Calculated properties

compound	symmetry	method	remark	density of states within about 0.4 eV of the Fermi level [states/eV per atom]
CaRu6P4	P-6m2, no. 187	LDA	doubtful: the average over energy may be far from the value at the Fermi level itself, and can even change the other way	0.604